Simulation summary

HSE gives NaPd2GaSe4 (space group I-42d) a formation energy of -0.63 eV/atom. r²SCAN predicts that MgAlB6 (space group Cmce, no. 64) has a formation energy of 0.03 eV/atom. r2SCAN+rVV10 predicts that CaAgSCl (space group Pnma, no. 62) has a formation energy of -1.64 eV/atom. r2SCAN+rVV10 gives HoErTaB6 (space group P6mm) a formation energy of -0.81 eV/atom.